Computed values

CsCl-type CoSi [Pm-3m], Fe substituting for Si, 1 in 16 by DFT-PBEsol → ΔE_sub 0.36 eV
HgTe [P3221], Bi substituting for Hg, 1 in 12 by DFT-PBEsol → ΔE_sub 0.34 eV
ZnInAlTe4 [I-4], Zr substituting for In, 1 in 5 by PET-OMat-S (machine-learned potential) → ΔE_sub -0.15 eV
hexagonal Al3FeSi2Y3 [P-62m, No. 189], Ni_{Si} center, substituted fraction x = 1/6 by r2SCAN+rVV10 → ΔE_sub 1.39 eV
paraelectric antimony sulphoiodide [Pnma, No. 62], P_{Sb} center, substituted fraction x = 1/8 by r2SCAN+D3(BJ) → ΔE_sub 0.78 eV
monoclinic Cu2InO4Sc [C2/m, No. 12], Ni_{Cu} center (site 2 of 3), substituted fraction x = 1/8 by r2SCAN+rVV10 → ΔE_sub 0.63 eV
A15 SnTa3, substitutional vanadium impurity at the Ta site, substituted fraction x = 1/24 by DFT-r2SCAN → ΔE_sub 0.12 eV
monoclinic Ag5Au7 [C2/m, No. 12], Pt_{Ag} center (next to 5 Ag and 7 Au), substituted fraction x = 1/15 by DFT (LDA) (remark: doubtful: it includes the strain energy of another functional's geometry) → ΔE_sub 0.14 eV
monoclinic CrGaTa [C2/m, No. 12], Fe_{Cr} center, substituted fraction x = 1/12 by DFT-PBEsol → ΔE_sub -0.22 eV
BaPt4In6 [P-6m2], Ga substituting for In (12-fold site), 1 in 18 by DFT-HSE06 → ΔE_sub 0.04 eV
HP2-silicon(IV) sulfide, Fe_{Si} center (site 2 of 3), substituted fraction x = 1/12 by MACE-MPA-0+D3(BJ) (machine-learned potential) → ΔE_sub 1.87 eV
germanium-III, Mn_{Ge} center (site 1 of 2), substituted fraction x = 1/48 by DFT-r2SCAN → ΔE_sub 1.34 eV